With r²SCAN, we obtain for ZrTeF2 (P4/nmm) a formation energy of -2.82 eV per atom.
With r²SCAN, we obtain for aluminum titanium oxide (Al2TiO5) (C2/c) a formation energy of -3.26 eV per atom. Experimentally, Al2TiO5 (Cmcm) has a formation enthalpy of -2607 kJ/mol, or -3.3775 eV/atom (298 K).
With r²SCAN, we obtain for CsLiB2C14 (Pmm2) a formation energy of -0.13 eV per atom.
With r2SCANh, we obtain for Ba32Ti7SiN32 (P1) a formation energy of -1.00 eV per atom.
With r2SCAN+rVV10, we obtain for cation-ordered wurtzite Zn3WN4 a formation energy of -0.45 eV per atom.
Calculations on cobalt aluminum telluride (CoAlTe3) (R3m) with r2SCAN+rVV10 yield a formation energy of -0.25 eV per atom.
With r²SCAN, we obtain for AgZnF4 (P42/m) a formation energy of -1.91 eV per atom.
With r2SCAN+rVV10, we obtain for magnesium mercury zinc telluride (MgHgZn2Te4) (I-42m) a formation energy of -0.55 eV per atom.